Calculated properties

the aqueous cleavage of the Si-Si bond of SiH(OH)2-SiH3 (a cluster model of silicon) by HF, 3 further explicit waters, etchant at 1 mol/L, associative path / PBE0-D3(BJ)/SMD//B3LYP-D4 (remark: this method missed its lab check) / ΔG of the reactant complex vs. separated reactants (25 °C) 16.5 kJ mol⁻¹ / G(TS1) − G(separated reactants) for Si–F bond formation with H transfer at 25 °C 51.6 kJ mol⁻¹ / ΔG of the adduct intermediate with respect to the separate reactants at 25 °C 44.6 kJ mol⁻¹ / ΔG(TS2) vs. separated reactants (Si–Si cleavage, 3 H transfers, 25 °C) 69.9 kJ mol⁻¹ / Gibbs free energy of the product complex relative to the separated reactants at 25 °C -99.0 kJ mol⁻¹
Si-H oxidation step for SiGe in aqueous PAA (peracetic acid) modeled with the Si(GeH3)(SiH3)(OH)-H cluster, 3 further explicit waters, etchant at 1 mol/L, multistep oxidation / PBE0-D3(BJ)/SMD//B3LYP-D4 (remark: this method missed its lab check) / ΔG of the reactant complex vs. separated reactants (25 °C) 14.4 kJ mol⁻¹ / G_rel of the 1st intermediate (adduct, T = 25 °C, referenced to separated reactants) 69.3 kJ mol⁻¹ / Gibbs free energy of the second intermediate (adduct) relative to the separated reactants at 25 °C 39.4 kJ mol⁻¹ / Gibbs energy of the third transition state relative to the separated reactants (H-O forms, Si-H breaks, O-O breaks and 3 H transfers, 25 °C) 86.1 kJ/mol / Gibbs free energy of the product complex relative to the separated reactants at 25 °C -424.0 kJ mol⁻¹
HF-mediated Si–N bond cleavage in the Si(OH)3-NHSiH3 cluster model of SiN_x in water, 3 further explicit waters, etchant at 1 mol/L, associative path / r2SCAN-D4/SMD//B3LYP-D4 (remark: this method missed its lab check) / ΔG of the reactant complex vs. separated reactants (25 °C) 13.1 kJ mol⁻¹ / Gibbs free energy change at 25 °C from the separated reactants to transition state 1 (Si-F bond-forming step) 39.7 kJ mol⁻¹ / ΔG of the adduct intermediate with respect to the separate reactants at 25 °C -12.2 kJ mol⁻¹ / G(TS2) − G(separated reactants) for the Si–N bond-breaking step at 25 °C -4.8 kJ mol⁻¹ / Gibbs free energy of the product complex relative to the separated reactants at 25 °C -43.9 kJ mol⁻¹
aqueous cleavage of the Si-N bond of Si(OSi(OH)3)(OH)2-NHSiH3 (a cluster model of nitride with silica on it) by water, 3 further explicit waters, in pure water, associative path / ωB97M-V/C-PCM//B3LYP-D4 (remark: this method missed its lab check) / ΔG of the reactant complex vs. separated reactants (25 °C) -1.0 kJ mol⁻¹ / Gibbs free energy change at 25 °C from the separated reactants to transition state 1 (Si-O bond-forming step) 73.6 kJ mol⁻¹ / G_rel of the 1st intermediate (adduct, T = 25 °C, referenced to separated reactants) 79.5 kJ mol⁻¹ / Gibbs free energy of the second intermediate (adduct) relative to the separated reactants at 25 °C 18.3 kJ mol⁻¹ / relative Gibbs energy of TS3 (Si-N scission, 25 °C, separated reactants = 0) 19.9 kJ mol⁻¹ / Gibbs free energy of the product complex relative to the separated reactants at 25 °C -26.7 kJ mol⁻¹
the aqueous cleavage of the Si-Si bond of Si(GeH3)(SiH3)(OH)-SiH3 (a cluster model of SiGe) by OH⁻, 3 further explicit waters, etchant at 1 mol/L, associative path / PBE0-D3(BJ)/SMD//B3LYP-D4 (remark: this method missed its lab check) / ΔG of the reactant complex vs. separated reactants (25 °C) -16.1 kJ mol⁻¹ / Gibbs free energy change at 25 °C from the separated reactants to transition state 1 (Si-O bond-forming step) 45.7 kJ mol⁻¹ / G_rel of the 1st intermediate (adduct, T = 25 °C, referenced to separated reactants) 7.9 kJ mol⁻¹ / ΔG(separated reactants → TS2) for Si–Si bond cleavage at 25 °C 37.5 kJ mol⁻¹ / Gibbs free energy change at 25 °C from the separated reactants to the second intermediate, with the bond broken and a new group bonded to the central atom 11.2 kJ mol⁻¹ / G_rel of the 3rd TS (H transfer, T = 25 °C, zero at separated reactants) 8.1 kJ mol⁻¹
HF2⁻-induced rupture of the Si–Si bond in the model SiGeSn cluster Si(SiH3)(SnH3)(OH)-SiH3 in water, 3 further explicit waters, etchant at 1 mol/L, associative path / ωB97M-V/C-PCM//B3LYP-D4 (remark: this method missed its lab check) / ΔG of the reactant complex vs. separated reactants (25 °C) 24.4 kJ mol⁻¹ / Gibbs free energy change at 25 °C from the separated reactants to transition state 1 (Si-F bond-forming step) 46.9 kJ mol⁻¹ / ΔG of the adduct intermediate with respect to the separate reactants at 25 °C 15.0 kJ mol⁻¹ / ΔG(TS2) vs. separated reactants (Si–Si cleavage, 2 H transfers, 25 °C) 96.6 kJ mol⁻¹ / Gibbs free energy of the product complex relative to the separated reactants at 25 °C -96.8 kJ mol⁻¹
rupture by HF in an aqueous medium of the germanium-germanium bond in the GeH(GeH3)(SiH3)-GeH3 cluster used to model SiGe, 3 further explicit waters, etchant at 1 mol/L, direct path with no adduct / LC-ωPBE-D3(BJ)/SMD//B3LYP-D4 (remark: this method missed its lab check) / ΔG of the reactant complex vs. separated reactants (25 °C) 24.9 kJ mol⁻¹ / ΔGTS vs. isolated reactants (Ge–F formation + Ge–Ge scission + 4 H transfers, T = 25 °C) 177.5 kJ mol⁻¹ / Gibbs free energy of the product complex relative to the separated reactants at 25 °C 39.5 kJ mol⁻¹
oxidative attack of peracetic acid on the Ge–Si bond of Ge(OH)3–SiH3 (a cluster mimicking SiGe) in aqueous medium, 3 further explicit waters, etchant at 1 mol/L, multistep oxidation / ωB97M-V/SMD//B3LYP-D4 (remark: this method missed its lab check) / ΔG of the reactant complex vs. separated reactants (25 °C) 20.7 kJ mol⁻¹ / ΔG(separated reactants → TS1) for Si-O formation with 2 H transfers at 25 °C 75.3 kJ mol⁻¹ / G_rel of the first intermediate (uncleaved bond) at 25 °C, referenced to the free reactants 70.5 kJ mol⁻¹ / Gibbs free energy of the second transition state (H transfer) relative to the separated reactants at 25 °C 70.9 kJ mol⁻¹ / Gibbs energy of the second intermediate relative to the separated reactants (with the bond whole, 25 °C) 70.6 kJ/mol / Gibbs energy of the third intermediate relative to the separated reactants (with the bond broken and nothing in its place, 25 °C) 2.6 kJ/mol
rupture of the Si–N linkage upon OH⁻ attack on Si(NHSiH3)(NH2)2–NHSiH3 (a molecular model of silicon nitride) in aqueous media, 3 further explicit waters, etchant at 1 mol/L, associative path / PBE0-D3(BJ)/SMD//B3LYP-D4 (remark: this method missed its lab check) / ΔG of the reactant complex vs. separated reactants (25 °C) 25.9 kJ mol⁻¹ / Gibbs free energy change at 25 °C from the separated reactants to transition state 1 (Si-O bond-forming step) 61.6 kJ mol⁻¹ / G_rel of the 1st intermediate (adduct, T = 25 °C, referenced to separated reactants) 34.6 kJ mol⁻¹ / Gibbs free energy of the second transition state (H transfer) relative to the separated reactants at 25 °C 57.1 kJ mol⁻¹ / Gibbs free energy of the second intermediate (adduct) relative to the separated reactants at 25 °C 56.3 kJ mol⁻¹ / Gibbs free energy of the product complex relative to the separated reactants at 25 °C -12.7 kJ mol⁻¹
aqueous cleavage of the Si-C bond of Si(OH)3-C2H5 (a cluster model of a low-k film, as made or after a plasma) by water, 3 further explicit waters, in pure water, dissociative path / ωB97M-V/C-PCM//B3LYP-D4 (remark: this method missed its lab check) / ΔG of the reactant complex vs. separated reactants (25 °C) 11.9 kJ mol⁻¹ / Gibbs energy of the first transition state relative to the separated reactants (Si-C breaks and 3 H transfers, 25 °C) 210.6 kJ/mol / ΔG(separated reactants → intermediate) for bond cleavage without replacement at 25 °C 115.1 kJ mol⁻¹ / Gibbs free energy of the product complex relative to the separated reactants at 25 °C -73.3 kJ mol⁻¹
the aqueous cleavage of the Si-N bond of Si(OH)2F-NHSiH3 (a cluster model of silicon nitride) by H3PO4, 3 further explicit waters, etchant at 1 mol/L, associative path / PBE0-D3(BJ)/SMD//B3LYP-D4 (remark: this method missed its lab check) / ΔG of the reactant complex vs. separated reactants (25 °C) 8.8 kJ mol⁻¹ / Gibbs free energy change at 25 °C from the separated reactants to transition state 1 (Si-O bond-forming step) 30.2 kJ mol⁻¹ / G_rel of the 1st intermediate (adduct, T = 25 °C, referenced to separated reactants) 17.3 kJ mol⁻¹ / Gibbs free energy of the second transition state (H transfer) relative to the separated reactants at 25 °C 25.1 kJ mol⁻¹ / Gibbs free energy of the second intermediate (adduct) relative to the separated reactants at 25 °C -1.6 kJ mol⁻¹ / relative Gibbs energy of TS3 (Si-N scission, 25 °C, separated reactants = 0) 18.9 kJ mol⁻¹
the aqueous cleavage of the Si-C bond of SiF3-CH3 (a cluster model of a low-k organosilicate) by HF, 2 further explicit waters, etchant at 1 mol/L, associative path / PBE0-D3(BJ)/SMD//B3LYP-D4 (remark: this method missed its lab check) / ΔG of the reactant complex vs. separated reactants (25 °C) 31.3 kJ mol⁻¹ / G(TS1) − G(separated reactants) for Si–F bond formation with H transfer at 25 °C 44.4 kJ mol⁻¹ / ΔG of the adduct intermediate with respect to the separate reactants at 25 °C 39.5 kJ mol⁻¹ / Gibbs energy of the second transition state relative to the separated reactants (Si-O forms, Si-C breaks and 2 H transfers, 25 °C) 140.4 kJ/mol / Gibbs free energy of the product complex relative to the separated reactants at 25 °C -55.4 kJ mol⁻¹
Ga–N oxidation by H2O2(aq) in GaN modeled as the GaCl2(H2O)-NH2 cluster, 3 further explicit waters, etchant at 1 mol/L, multistep oxidation / ωB97M-V/C-PCM//B3LYP-D4 (remark: this method missed its lab check; includes the metal's uptake of water; the metal may hold too few waters) / ΔG of the reactant complex vs. separated reactants (25 °C) 15.3 kJ mol⁻¹ / ΔG(separated reactants → TS1) for Ga-O formation with 3 H transfers at 25 °C 65.9 kJ mol⁻¹ / ΔG(INT) relative to isolated reactants (bond unbroken, new metal-bound group other than H₂O, T = 25 °C) 22.1 kJ mol⁻¹ / Gibbs free energy of the product complex relative to the separated reactants at 25 °C -81.9 kJ mol⁻¹
aqueous cleavage of the As-O bond of As(OH)2-OAs(OH)2 (a cluster model of the native oxide of a III-V compound of As) by HF, 3 further explicit waters, etchant at 1 mol/L, direct path with no adduct / ωB97M-V/C-PCM//B3LYP-D4 (remark: this method missed its lab check) / ΔG of the reactant complex vs. separated reactants (25 °C) 24.6 kJ mol⁻¹ / ΔG(TS) vs. isolated reactants at 25 °C (As–F formation, As–O scission, 4 H transfers) 75.6 kJ mol⁻¹ / Gibbs free energy of the product complex relative to the separated reactants at 25 °C 10.6 kJ mol⁻¹
splitting of the silicon–nitrogen bond of Si(OH)2-NH in the Si(OH)2NH(SiH2NH)3 ring, a molecular model of silicon nitride, on reaction with OH⁻ in water, 3 further explicit waters, etchant at 1 mol/L, associative path / LC-ωPBE-D3(BJ)/SMD//B3LYP-D4 (remark: this method missed its lab check) / ΔG of the reactant complex vs. separated reactants (25 °C) -4.8 kJ mol⁻¹ / G(TS1) − G(separated reactants) for Si–O bond formation with H transfer at 25 °C 51.6 kJ mol⁻¹ / G_rel of the 1st intermediate (adduct, T = 25 °C, referenced to separated reactants) 10.2 kJ mol⁻¹ / Gibbs free energy of the second intermediate (adduct) relative to the separated reactants at 25 °C 61.4 kJ mol⁻¹ / Gibbs free energy of the product complex relative to the separated reactants at 25 °C -22.0 kJ mol⁻¹
aqueous reaction in which F⁻ breaks the Ge-Ge bond of the Ge model cluster GeHF2-GeH3, 3 further explicit waters, etchant at 1 mol/L, associative path / ωB97M-V/C-PCM//B3LYP-D4 (remark: this method missed its lab check) / ΔG of the reactant complex vs. separated reactants (25 °C) 46.2 kJ mol⁻¹ / G_rel of the 1st intermediate (adduct, T = 25 °C, referenced to separated reactants) -6.1 kJ mol⁻¹ / ΔG of TS2 vs. separated reactants (Ge–O formation, 25 °C) 39.3 kJ mol⁻¹ / Gibbs free energy of the second intermediate (adduct) relative to the separated reactants at 25 °C 37.3 kJ mol⁻¹ / Gibbs energy of the third transition state relative to the separated reactants (Ge-Ge breaks, 25 °C) 105.9 kJ/mol / INT3 free energy at 25 °C referenced to infinitely separated reactants (after bond scission, with a new group on the reaction center) 93.3 kJ mol⁻¹
aqueous NbO(OH)2-ONbO(OH)2 + HF + H3O⁺ reaction (Nb–O cleavage, Nb2O5 cluster model), 3 further explicit waters, etchant at 1 mol/L, its parts already together, a path on which the metal first binds the new group / r2SCAN-D4/SMD//B3LYP-D4 (remark: this method missed its lab check; includes the metal's uptake of water; the metal may hold too few waters; forms with a further bridge, which can be much lower, were left out) / ΔG of the reactant complex vs. separated reactants (25 °C) -26.3 kJ mol⁻¹ / G(TS1) − G(separated reactants) for Nb–F bond formation with H transfer at 25 °C -4.9 kJ mol⁻¹ / ΔG(INT) relative to isolated reactants (bond unbroken, new metal-bound group other than H₂O, T = 25 °C) -56.6 kJ mol⁻¹ / G(TS2) − G(separated reactants) for the Nb–O bond-breaking step at 25 °C -26.1 kJ mol⁻¹ / Gibbs free energy of the product complex relative to the separated reactants at 25 °C -48.2 kJ mol⁻¹
acid hydrolysis of the Si–C bond in the low-k organosilicate cluster model SiF3-CH3 by aqueous H3O⁺, no further explicit waters, etchant at 1 mol/L, direct path with no adduct / DLPNO-CCSD(T)/CBS//B3LYP-D4 plus ωB97M-V/SMD solvation (remark: this method missed its lab check; with so few waters the separated reactants lie too high, so the etchant seems too reactive) / ΔG of the reactant complex vs. separated reactants (25 °C) 27.3 kJ mol⁻¹ / Gibbs energy of the transition state relative to the separated reactants (Si-O forms, Si-C breaks and H transfer, 25 °C) 199.8 kJ/mol / Gibbs free energy of the product complex relative to the separated reactants at 25 °C 41.2 kJ mol⁻¹
the aqueous cleavage of the Si-N bond of Si(NH2)3-N(SiH3)2 (a cluster model of silicon nitride) by HF, 3 further explicit waters, etchant at 1 mol/L, associative path / ωB97M-V/SMD//B3LYP-D4 (remark: this method missed its lab check) / ΔG of the reactant complex vs. separated reactants (25 °C) 8.0 kJ mol⁻¹ / Gibbs free energy change at 25 °C from the separated reactants to transition state 1 (Si-F bond-forming step) 11.2 kJ mol⁻¹ / G_rel of the 1st intermediate (adduct, T = 25 °C, referenced to separated reactants) -35.3 kJ mol⁻¹ / TS2 free energy vs. free reactants (2 H transfers, 25 °C) 6.1 kJ mol⁻¹ / Gibbs free energy of the second intermediate (adduct) relative to the separated reactants at 25 °C 0.6 kJ mol⁻¹ / relative Gibbs energy of the third transition state (Si-O bond formation, 25 °C, separated reactants = 0) 23.9 kJ mol⁻¹
Ge–Si scission in SiGe by F⁻(aq) with NH4⁺(aq) (cluster model: Ge(SiH3)(OH)2-SiH3), 3 further explicit waters, etchant at 1 mol/L, its parts already together, associative path / PBE0-D3(BJ)/SMD//B3LYP-D4 (remark: this method missed its lab check) / ΔG of the reactant complex vs. separated reactants (25 °C) 10.0 kJ mol⁻¹ / Gibbs free energy change at 25 °C from the separated reactants to transition state 1 (Ge-F bond-forming step) 32.9 kJ mol⁻¹ / G_rel of the 1st intermediate (adduct, T = 25 °C, referenced to separated reactants) 29.2 kJ mol⁻¹ / G(TS2) − G(separated reactants) for the Ge–Si bond-breaking step at 25 °C 125.3 kJ mol⁻¹ / Gibbs free energy change at 25 °C from the separated reactants to the second intermediate, with the bond broken and a new group bonded to the central atom 117.8 kJ mol⁻¹ / Gibbs energy ΔG of transition state 3 (involving 2 hydrogen transfers) at 25 °C referenced to the reactants at infinite separation 130.4 kJ mol⁻¹
aqueous etch step in which water breaks the Si-H bond of SiGe (modeled as the cluster Si(GeH3)(SiH3)2-H), 3 further explicit waters, in pure water, associative path / LC-ωPBE-D3(BJ)/SMD//B3LYP-D4 (remark: this method missed its lab check) / ΔG of the reactant complex vs. separated reactants (25 °C) 22.2 kJ mol⁻¹ / ΔG of the adduct intermediate with respect to the separate reactants at 25 °C 127.1 kJ mol⁻¹ / ΔG(separated reactants → TS2) at 25 °C (2 H transfers with Si–H bond breaking) 143.3 kJ mol⁻¹ / Gibbs free energy of the product complex relative to the separated reactants at 25 °C -20.3 kJ mol⁻¹
aqueous-phase Si–N bond rupture by the F⁻ ion at a corner Si(NH2)-NH linkage (silicon nitride modelled as a Si4(NH)6 cage with H on its other corners), 3 further explicit waters, etchant at 1 mol/L, associative path / PBE0-D3(BJ)/SMD//B3LYP-D4 (remark: this method missed its lab check) / ΔG of the reactant complex vs. separated reactants (25 °C) 24.3 kJ mol⁻¹ / Gibbs free energy change at 25 °C from the separated reactants to transition state 1 (Si-F bond-forming step) 55.2 kJ mol⁻¹ / G_rel of the 1st intermediate (adduct, T = 25 °C, referenced to separated reactants) 37.3 kJ mol⁻¹ / Gibbs free energy of the second transition state (H transfer) relative to the separated reactants at 25 °C 48.2 kJ mol⁻¹ / Gibbs free energy of the second intermediate (adduct) relative to the separated reactants at 25 °C 42.6 kJ mol⁻¹ / relative Gibbs energy of intermediate 3 (adduct, 25 °C, separated reactants = 0) 40.0 kJ mol⁻¹
the aqueous cleavage of the In-O bond of In(OH)2(H2O)-OIn(OH)2(H2O) (a cluster model of In2O3) by acid hydrolysis with H3O⁺, 3 further explicit waters, etchant at 1 mol/L, hydrolysis / ωB97M-V/C-PCM//B3LYP-D4 (remark: this method missed its lab check; includes the metal's uptake of water; the metal may hold too few waters; forms with a further bridge, which can be much lower, were left out) / ΔG of the reactant complex vs. separated reactants (25 °C) -97.1 kJ mol⁻¹ / Gibbs energy of the activated complex for indium–oxygen bond rupture minus that of the isolated reactants at 25 °C -31.4 kJ mol⁻¹ / Gibbs free energy of the product complex relative to the separated reactants at 25 °C -47.4 kJ mol⁻¹
aqueous Si(OSiH3)(OH)F-OSiH3 + OH⁻ reaction (Si–O cleavage, SiO2 cluster model), 3 further explicit waters, etchant at 1 mol/L, associative path / LC-ωPBE-D3(BJ)/SMD//B3LYP-D4 (remark: this method missed its lab check) / ΔG of the reactant complex vs. separated reactants (25 °C) -24.4 kJ mol⁻¹ / Gibbs free energy change at 25 °C from the separated reactants to transition state 1 (Si-O bond-forming step) 39.9 kJ mol⁻¹ / ΔG of the adduct intermediate with respect to the separate reactants at 25 °C -21.1 kJ mol⁻¹ / G(TS2) − G(separated reactants) for the Si–O bond-breaking step at 25 °C 17.1 kJ mol⁻¹ / Gibbs free energy of the product complex relative to the separated reactants at 25 °C -20.0 kJ mol⁻¹
rupture of the Si–O linkage of Si(OH)3-OSiH3 (a molecular model of SiO2) on attack by HF together with CH3COOH in water, 3 further explicit waters, etchant at 1 mol/L, its parts already together, associative path / ωB97M-V/C-PCM//B3LYP-D4 (remark: this method missed its lab check) / ΔG of the reactant complex vs. separated reactants (25 °C) 29.6 kJ mol⁻¹ / Gibbs free energy change at 25 °C from the separated reactants to transition state 1 (Si-F bond-forming step) 54.7 kJ mol⁻¹ / G_rel of the 1st intermediate (adduct, T = 25 °C, referenced to separated reactants) 43.5 kJ mol⁻¹ / Gibbs energy ΔG of transition state 3 (involving 2 hydrogen transfers) at 25 °C referenced to the reactants at infinite separation 47.8 kJ mol⁻¹ / relative Gibbs energy of intermediate 3 (adduct, 25 °C, separated reactants = 0) 44.6 kJ mol⁻¹ / Gibbs free energy of the product complex relative to the separated reactants at 25 °C 11.4 kJ mol⁻¹
aqueous-phase reaction of HF2⁻ with the hydrogen-terminated Si10 cage that cleaves the SiH-Si bond at a corner representing the (111) surface, 3 further explicit waters, etchant at 1 mol/L, associative path / LC-ωPBE-D3(BJ)/SMD//B3LYP-D4 (remark: this method missed its lab check) / ΔG of the reactant complex vs. separated reactants (25 °C) 29.3 kJ mol⁻¹ / ΔG(separated reactants → TS1) for Si-F formation with 2 H transfers at 25 °C 81.0 kJ mol⁻¹ / ΔG of the adduct intermediate with respect to the separate reactants at 25 °C 75.9 kJ mol⁻¹ / ΔG(separated reactants → TS2) at 25 °C (H transfer with Si–Si bond breaking) 138.2 kJ mol⁻¹ / Gibbs free energy of the product complex relative to the separated reactants at 25 °C -16.6 kJ mol⁻¹
the aqueous cleavage of the Si-N bond of Si(OH)-NH at a corner of the cage Si4(NH)6, whose other corners bear H (a cluster model of silicon nitride) by H3PO4, 3 further explicit waters, etchant at 1 mol/L, associative path / ωB97M-V/C-PCM//B3LYP-D4 (remark: this method missed its lab check) / ΔG of the reactant complex vs. separated reactants (25 °C) -13.5 kJ mol⁻¹ / Gibbs free energy change at 25 °C from the separated reactants to transition state 1 (Si-O bond-forming step) -0.3 kJ mol⁻¹ / ΔG of the adduct intermediate with respect to the separate reactants at 25 °C -22.2 kJ mol⁻¹ / G(TS2) − G(separated reactants) for the Si–N bond-breaking step at 25 °C -16.5 kJ mol⁻¹ / Gibbs free energy of the product complex relative to the separated reactants at 25 °C -119.5 kJ mol⁻¹
Nb–N bond cleavage in NbO(OH)2-NHNbO(OH)2 (a cluster model of the oxidized niobium nitride surface) by F⁻ in aqueous solution, 3 further explicit waters, etchant at 1 mol/L, a path on which the metal first binds the new group / r2SCAN-D4/SMD//B3LYP-D4 (remark: this method missed its lab check; includes the metal's uptake of water; the metal may hold too few waters; forms with a further bridge, which can be much lower, were left out) / ΔG of the reactant complex vs. separated reactants (25 °C) -59.5 kJ mol⁻¹ / Gibbs free energy change at 25 °C from the separated reactants to transition state 1 (Nb-F bond-forming step) -52.4 kJ mol⁻¹ / ΔG(INT) relative to isolated reactants (bond unbroken, new metal-bound group other than H₂O, T = 25 °C) -100.4 kJ mol⁻¹ / Gibbs free energy of the product complex relative to the separated reactants at 25 °C -137.2 kJ mol⁻¹
aqueous cleavage of the Si-O bond of Si(OH)2-O in the ring Si(OH)2O(Si(OH)2O) (a cluster model of strained SiO2) by HF2⁻, 3 further explicit waters, etchant at 1 mol/L, associative path / LC-ωPBE-D3(BJ)/SMD//B3LYP-D4 (remark: this method missed its lab check) / ΔG of the reactant complex vs. separated reactants (25 °C) -3.6 kJ mol⁻¹ / Gibbs free energy change at 25 °C from the separated reactants to transition state 1 (Si-F bond-forming step) 19.5 kJ mol⁻¹ / ΔG of the adduct intermediate with respect to the separate reactants at 25 °C -36.1 kJ mol⁻¹ / relative Gibbs energy of TS2 (Si-O cleavage and H transfer, 25 °C, separated reactants = 0) -31.6 kJ mol⁻¹ / Gibbs free energy of the product complex relative to the separated reactants at 25 °C -92.1 kJ mol⁻¹
Si–Si bond scission by OH⁻ in water for the silicon model cluster SiF3–SiH3, 3 further explicit waters, etchant at 1 mol/L, associative path / ωB97M-V/SMD//B3LYP-D4 (remark: this method missed its lab check) / ΔG of the reactant complex vs. separated reactants (25 °C) 38.8 kJ mol⁻¹ / G_rel of the 1st intermediate (adduct, T = 25 °C, referenced to separated reactants) 17.0 kJ mol⁻¹ / Gibbs free energy of the second intermediate (adduct) relative to the separated reactants at 25 °C -72.7 kJ mol⁻¹ / Gibbs energy of the third transition state relative to the separated reactants (Si-Si breaks, 25 °C) -0.3 kJ/mol / INT3 free energy at 25 °C referenced to infinitely separated reactants (after bond scission, with a new group on the reaction center) -17.3 kJ mol⁻¹ / free energy of TS4 (2 hydrogen transfers) relative to the isolated reactants at 25 °C -12.9 kJ mol⁻¹
rupture of the Si–N linkage upon OH⁻ attack on Si(OH)3–NH2 (a molecular model of silicon nitride) in aqueous media, 4 further explicit waters, etchant at 1 mol/L, associative path / PBE0-D3(BJ)/SMD//B3LYP-D4 (remark: this method missed its lab check) / ΔG of the reactant complex vs. separated reactants (25 °C) -10.2 kJ mol⁻¹ / G(TS1) − G(separated reactants) for Si–O bond formation with H transfer at 25 °C 44.5 kJ mol⁻¹ / G_rel of the 1st intermediate (adduct, T = 25 °C, referenced to separated reactants) 14.4 kJ mol⁻¹ / Gibbs free energy of the second transition state (H transfer) relative to the separated reactants at 25 °C 29.7 kJ mol⁻¹ / Gibbs free energy of the second intermediate (adduct) relative to the separated reactants at 25 °C 0.8 kJ mol⁻¹ / relative Gibbs energy of intermediate 3 (adduct, 25 °C, separated reactants = 0) -8.3 kJ mol⁻¹
the aqueous cleavage of the B-F bond of [B(OH)2F-F]⁻ by acid hydrolysis with H3O⁺, 3 further explicit waters, etchant at 1 mol/L, dissociative path / DLPNO-CCSD(T)/CBS//B3LYP-D4 plus ωB97M-V/SMD solvation (remark: this method missed its lab check) / ΔG of the reactant complex vs. separated reactants (25 °C) -3.1 kJ mol⁻¹ / Gibbs energy of the first transition state relative to the separated reactants (B-F breaks and H transfer, 25 °C) 49.9 kJ/mol / ΔG(separated reactants → intermediate) for bond cleavage without replacement at 25 °C 22.2 kJ mol⁻¹ / ΔG of TS2 vs. separated reactants (B–O formation, 25 °C) 46.6 kJ mol⁻¹ / Gibbs free energy of the product complex relative to the separated reactants at 25 °C 21.8 kJ mol⁻¹